According to r²SCAN, Nb2WMn (P4/mmm) has a first-neighbor distance r(Nb–Mn) of 2.76 Å and a first-neighbor distance r(Nb–W) of 2.77 Å. According to r²SCAN, ytterbium phosphide (YbP) (Fm-3m) has a first-neighbor distance r(Yb–P) of 2.80 Å.